| crystal | case | theory | result |
|---|---|---|---|
| Ca–Lu pair (neutral atoms, isolated) | lowest-energy electronic solution found | scalar-relativistic r2SCAN | energy of the next electron configuration found above the lowest at 0.4 Å separation 0.11 eV; energy of the next electron configuration found above the lowest at 0.45 Å separation 0.18 eV; energy of the next electron configuration found above the lowest at 0.5 Å separation 0.12 eV; energy of the next electron configuration found above the lowest at 0.6 Å separation 0.15 eV; energy of the next electron configuration found above the lowest at 0.7 Å separation 0.16 eV; energy of the next electron configuration found above the lowest at 0.8 Å separation 0.30 eV |
| an isolated pair of neutral H and Ta atoms | lowest electronic state found | scalar-relativistic r2SCAN | energy of the next electron configuration found above the lowest at 0.07 Å separation 0.86 eV; energy of the next electron configuration found above the lowest at 0.1 Å separation 0.84 eV; energy of the next electron configuration found above the lowest at 0.125 Å separation 0.78 eV; energy of the next electron configuration found above the lowest at 0.15 Å separation 0.70 eV; energy of the next electron configuration found above the lowest at 0.2 Å separation 0.56 eV; energy of the next electron configuration found above the lowest at 0.25 Å separation 0.52 eV |
| an isolated pair of neutral P and Ar atoms | lowest electronic state found | scalar-relativistic r2SCAN | energy of the next electron configuration found above the lowest at 0.9 Å separation 0.15 eV; energy of the next electron configuration found above the lowest at 2 Å separation 1 eV; energy of the next electron configuration found above the lowest at 2.2 Å separation 0.02 eV; energy of the next electron configuration found above the lowest at 2.4 Å separation 0.70 eV |
| K–In pair (neutral atoms, isolated) | lowest-energy electronic solution found | scalar-relativistic r2SCAN | energy of the next electron configuration found above the lowest at 2.4 Å separation 0.42 eV; energy of the next electron configuration found above the lowest at 2.6 Å separation 0.15 eV; energy of the next electron configuration found above the lowest at 2.8 Å separation 0.09 eV; energy of the next electron configuration found above the lowest at 3 Å separation 0.29 eV |
| isolated neutral Fe–Fe atom pair | lowest-energy electronic solution found | scalar-relativistic r2SCAN | energy of the next electron configuration found above the lowest at 0.25 Å separation 0.06 eV; energy of the next electron configuration found above the lowest at 0.35 Å separation 0.02 eV; energy of the next electron configuration found above the lowest at 0.45 Å separation 0.94 eV; energy of the next electron configuration found above the lowest at 0.5 Å separation 0.12 eV; energy of the next electron configuration found above the lowest at 0.6 Å separation 0.21 eV; energy of the next electron configuration found above the lowest at 0.7 Å separation 0.62 eV |
| Ca–Ir pair (neutral atoms, isolated) | lowest-energy electronic solution found | scalar-relativistic r2SCAN | energy of the next electron configuration found above the lowest at 1.8 Å separation 0.92 eV; energy of the next electron configuration found above the lowest at 2 Å separation 0.33 eV |
| Zr–Ag pair (neutral atoms, isolated) | lowest-energy electronic solution found | scalar-relativistic r2SCAN | energy of the next electron configuration found above the lowest at 1.4 Å separation 0.13 eV; energy of the next electron configuration found above the lowest at 1.6 Å separation 0.03 eV; energy of the next electron configuration found above the lowest at 1.8 Å separation 0.02 eV; energy of the next electron configuration found above the lowest at 2 Å separation 0.02 eV; energy of the next electron configuration found above the lowest at 2.2 Å separation 0.03 eV; energy of the next electron configuration found above the lowest at 2.4 Å separation 0.03 eV |
| Zn–Rh pair (neutral atoms, isolated) | lowest-energy electronic solution found | scalar-relativistic r2SCAN | energy of the next electron configuration found above the lowest at 0.35 Å separation 0.06 eV; energy of the next electron configuration found above the lowest at 0.45 Å separation 0.07 eV; energy of the next electron configuration found above the lowest at 1.5 Å separation 0.90 eV; energy of the next electron configuration found above the lowest at 1.6 Å separation 0.36 eV; energy of the next electron configuration found above the lowest at 1.8 Å separation 0.20 eV; energy of the next electron configuration found above the lowest at 2 Å separation 0.37 eV |
| He–Cr pair (neutral atoms, isolated) | lowest-energy electronic solution found | scalar-relativistic r2SCAN | energy of the next electron configuration found above the lowest at 0.05 Å separation 0.01 eV; energy of the next electron configuration found above the lowest at 0.07 Å separation 0.12 eV; energy of the next electron configuration found above the lowest at 0.1 Å separation 0.46 eV; energy of the next electron configuration found above the lowest at 0.125 Å separation 0.77 eV; energy of the next electron configuration found above the lowest at 0.15 Å separation 0.39 eV; energy of the next electron configuration found above the lowest at 0.2 Å separation 0.51 eV |
| an isolated pair of neutral Mg and P atoms | lowest electronic state found | scalar-relativistic r2SCAN | energy of the next electron configuration found above the lowest at 2.2 Å separation 0.05 eV |
| an isolated pair of neutral Ag and Hf atoms | lowest electronic state found | scalar-relativistic r2SCAN | energy of the next electron configuration found above the lowest at 0.4 Å separation 0.07 eV; energy of the next electron configuration found above the lowest at 0.45 Å separation 0.71 eV; energy of the next electron configuration found above the lowest at 0.6 Å separation 0.32 eV; energy of the next electron configuration found above the lowest at 0.7 Å separation 0.24 eV; energy of the next electron configuration found above the lowest at 0.8 Å separation 0.18 eV; energy of the next electron configuration found above the lowest at 0.9 Å separation 0.80 eV |
| F–Rh pair (neutral atoms, isolated) | lowest-energy electronic solution found | scalar-relativistic r2SCAN | energy of the next electron configuration found above the lowest at 0.25 Å separation 0.15 eV; energy of the next electron configuration found above the lowest at 0.4 Å separation 0.96 eV; energy of the next electron configuration found above the lowest at 0.45 Å separation 0.39 eV; energy of the next electron configuration found above the lowest at 0.8 Å separation 0.88 eV; energy of the next electron configuration found above the lowest at 0.9 Å separation 0.99 eV; energy of the next electron configuration found above the lowest at 1.1 Å separation 0.98 eV |